First-principles data

ScFeCl6 in R3, sheet, 2 layers | DFT (PBEsol) | maximum spin magnetic moment on a single atom 3.807 μ_B
CuSe in Pmmn | DFT-LDA | E_f -0.06 eV per atom; vs observed: CuSe (α, P63/mmc): formation enthalpy -39.5 kJ/mol, or -0.205 eV/atom (298.15 K, direct synthesis calorimetry)
Al1 As1 In2 P2(11-20) surface in P3m1, No. 156, film thickness 6.2 Å | PBEsol+D3 | ionization potential 5.27 eV
LaYSc2O6 in I-42m | MACE-MPA-0 (machine-learned potential) | average volume per atom 13.0 Å3/atom
2H-WTe2 in P63/mmc, No. 194, two-dimensional (2D) nanosheet, 4L | DFT (PBE) | electron affinity (EA) 2.89 eV
VNbSe4 in Cmmm, (100) surface, 13.0 Å film | DFT-LDA (remark: doubtful) | total magnetic moment per atom 0.05 μB per atom
Ga2AlPAs2 in Imm2, (010) surface, 5.9 Å film | HSE06@PBE | electron affinity (EA) 4.83 eV
Al1 In1 N3 Sc1(11-20) surface in P3m1, No. 156, film thickness 7.8 Å | DFT (PBE) | calculated Eg^dir 0.371 eV